Calculated properties

PBEsol (partly with r2SCAN force constants) + T-matrix and Boltzmann transport run on 3C-SiC, O substituting for C, +1 charge state with 1 unpaired e⁻, excluding scattering by free carriers (remark: the same calculation in r2SCAN missed its lab check on dopants that give free carriers; the defect's scattering is probably a little low; leaves out scattering by the defect's spin or reorientation) finished: lattice heat conductivity for 1 × 10¹⁷ defects per cubic centimetre at 300 K = 481 W m-1 K-1, κph (T = 300 K, n_def = 1 × 10¹⁸ cm⁻³) = 470 W m-1 K-1, phononic thermal conductivity at 300 K with 1 × 10¹⁹ defects per cubic centimetre = 410 W m-1 K-1, κ_latt(300 K) at a defect concentration of 1×10²⁰ cm⁻³ = 259 W m-1 K-1, κL at 300 K with 1 × 10²¹ defects/cm³ = 115 W m-1 K-1